1. Rb2KIrF6 (#225): DFT (LDA) computed direct band gap 2.520 eV